ordered In₀.₂₅Ga₀.₇₅As [P3m1]; GFN1-xTB (tight binding) (remark: doubtful: the cell and its end members may not have kept one structure); InAs–GaAs mixing energy (P63mc endmembers as reference): -119.1 meV/atom